product complex of the gas-phase protolysis Cu(P(CH3)3)Cp + HCl → Cu(P(CH3)3)Cl + CpH, total electron spin 0 / ωB97X-D3(BJ) / Cu–C separation for the bond that undergoes scission in the reaction 2.09 Å / Cu-C MBO (bond broken on reaction) 0.91 / H–Cl separation for the bond that undergoes scission in the reaction 2.95 Å / H-Cl MBO (bond broken on reaction) 0.02 / copper–chlorine distance for the bond that the reaction forms 2.22 Å / copper-chlorine bond order from Mayer analysis for the bond that the reaction forms 0.74
gas-phase protolysis Cu(P(CH3)3)Cp + HCOOH → Cu(P(CH3)3)(HCOO) + CpH / ωB97X-D3(BJ) / distance between the Cu and C atoms of the reacting bond in the first reactant 2.22 Å / MBO of the reacting Cu–C bond in reactant 1 1.34 / Hirshfeld atomic charge on copper in reactant 1 0.28 e / d(H–O) of the reacting bond in the second reactant 0.97 Å / BO_Mayer(H–O) of the reacting bond in reactant 2 0.95